GaAlS$_{2}$Se [No. 8] | PET-OMat-S+D3(BJ) (machine-learned potential) | shear modulus (Hill average) 23.06 GPa | Young's modulus (Hill average) 56.74 GPa | Poisson's ratio (Hill average) 0.230 | longitudinal speed of sound in a polycrystal 4.294 km/s | transverse speed of sound in a polycrystal 2.543 km/s | elastic Debye temperature 297.8 K
Hf$_{5}$ZrRu$_{6}$ (010) surface [No. 65], thickness t = 13.6 Å | DFT-PBEsol | work function 4.35 eV